Simulation summary

| formula | case | functional | remark | result |
|---|---|---|---|---|
| amorphous In-Ga-Zn oxide (In:Ga:Zn = 2:3:1) | O atom (bonded to 2 In and 2 Ga at 1.88 to 2.39 Å), defect-free, quenched sample 8 | r2SCAN | such values missed their lab check; a learned potential made the glass | NQCC C_Q for ¹⁷O 2.91 MHz; quadrupolar asymmetry parameter ηQ 0.81 |
| amorphous indium gallium zinc oxide with an atomic ratio of In:Ga:Zn = 1:3:6 | O atom (bonded to 2 Ga and 1 Zn; to 2 Ga and 2 Zn without the defect; 2.92 Å from the defect) at an O vacancy with one H 3.7 Å away (charge -1; as H on metal; the missing O was bonded to 1 Ga and 3 Zn; the metals nearest to the vacant site are Ga at 1.3 Å, Ga at 1.7 Å, Zn at 2.3 Å, Zn at 3.3 Å and Zn at 3.4 Å) | r2SCAN | such values missed their lab check; a learned potential made the glass; metals trap two of the electrons, and in HSE06 such forms are almost never as stable as charge +1 | NQCC C_Q for ¹⁷O 5.03 MHz; quadrupolar asymmetry parameter ηQ 0.34 |
| amorphous InGaZnO4 (cooled at 3 K/ps) | O atom (bonded to 3 In and 1 Zn; 3.89 Å from the defect) at an O vacancy with one H 2.2 Å away (charge -1; as H on metal; the missing O was bonded to 2 Ga and 1 Zn; the metals nearest to the vacant site are Ga at 1.6 Å, Ga at 1.6 Å, Zn at 2.1 Å, Ga at 3.2 Å and Zn at 3.4 Å) | HSE06 on r2SCAN geometries | such values missed their lab check; a learned potential made the glass; metals trap two of the electrons, and in HSE06 such forms are almost never as stable as charge +1 | NQCC C_Q for ¹⁷O 2.56 MHz |
| amorphous In-Ga-Zn oxide (In:Ga:Zn = 1:4:1) | O atom (bonded to 2 Ga and 1 Zn; 2.67 Å from the defect) at interstitial H (charge +1; as a hydroxyl; nearest metals Ga at 2.3 Å, Zn at 2.3 Å, Ga at 2.4 Å, Ga at 2.5 Å and In at 2.8 Å) | r2SCAN | such values missed their lab check; a learned potential made the glass | NQCC C_Q for ¹⁷O 6.88 MHz; quadrupolar asymmetry parameter ηQ 0.29 |
| Ga2O3 in the amorphous state | O atom (bonded to 3 Ga at 1.84 to 1.96 Å) (the lower in coupling of 2 such), sample 6, generated by quenching, no defect introduced | r2SCAN | such values missed their lab check; a learned potential made the glass | NQCC C_Q for ¹⁷O 5.83 MHz; quadrupolar asymmetry parameter ηQ 0.24 |
| amorphous In-Ga-O with In:Ga = 3:1 | O atom (bonded to 4 In; 3.80 Å from the defect) at interstitial H (charge +1; as a hydroxyl; nearest metals In at 2.4 Å, In at 2.6 Å, In at 2.6 Å, In at 2.8 Å and In at 2.9 Å) | LAK on r2SCAN geometries | such values missed their lab check; a learned potential made the glass | NQCC C_Q for ¹⁷O 1.62 MHz |
| amorphous In-Zn oxide (In:Zn = 1:2) | O atom (bonded to 2 In and 2 Zn at 2.04 to 2.15 Å), defect-free, quenched sample 3 | HSE06 on r2SCAN geometries | such values missed their lab check; a learned potential made the glass | NQCC C_Q for ¹⁷O 1.61 MHz |
| amorphous In-Ga-O with In:Ga = 2:1 | O atom (bonded to 1 In and 2 Ga; 2.89 Å from the defect) at an O vacancy holding two H (charge 0; as two H on metals; the missing O was bonded to 1 In and 2 Ga; nearest metals Ga at 1.9 Å, Ga at 2.0 Å, In at 2.5 Å, In at 3.1 Å and In at 3.3 Å) | LAK on r2SCAN geometries | such values missed their lab check; a learned potential made the glass | NQCC C_Q for ¹⁷O 4.68 MHz |
| amorphous In-Zn-O with In:Zn = 1:3 | O atom (bonded to 2 In and 2 Zn; 3.48 Å from the defect) at an O vacancy (charge +2; the missing O was bonded to 2 In and 2 Zn; nearest metals In at 2.4 Å, In at 2.5 Å, Zn at 2.5 Å, Zn at 2.9 Å and Zn at 2.9 Å) | HSE06 on r2SCAN geometries | such values missed their lab check; a learned potential made the glass | NQCC C_Q for ¹⁷O 5.21 MHz |
| amorphous In-Ga oxide (In:Ga = 1:2) | O atom (bonded to 3 Ga at 1.89 to 1.90 Å), defect-free, quenched sample 6 | HSE06 on r2SCAN geometries | such values missed their lab check; a learned potential made the glass | NQCC C_Q for ¹⁷O 6.19 MHz |
| amorphous indium gallium zinc oxide with an atomic ratio of In:Ga:Zn = 3:1:1 | O atom (bonded to 2 In and 2 Zn; 2.41 Å from the defect) at an O vacancy with one H 2.8 Å away (charge -1; as H on metal; the missing O was bonded to 3 In; the metals nearest to the vacant site are In at 1.6 Å, In at 1.8 Å, In at 2.3 Å, In at 3.2 Å and Ga at 3.6 Å) | LAK on r2SCAN geometries | such values missed their lab check; a learned potential made the glass; it may ionize in a larger cell; metals trap two of the electrons, and in HSE06 such forms are almost never as stable as charge +1; the sign means little, as η is near 1 | NQCC C_Q for ¹⁷O 2.28 MHz |
| amorphous indium gallium zinc oxide with an atomic ratio of In:Ga:Zn = 3:2:1 | O atom (bonded to 2 Ga and 1 Zn; 3.59 Å from the defect) at interstitial H (charge -1; as a hydroxyl; nearest metals In at 2.5 Å, In at 2.6 Å, Ga at 2.6 Å, In at 2.6 Å and In at 2.8 Å) | LAK on r2SCAN geometries | such values missed their lab check; a learned potential made the glass; it may ionize in a larger cell; metals trap two of the electrons, and in HSE06 such forms are almost never as stable as charge +1 | NQCC C_Q for ¹⁷O 5.04 MHz |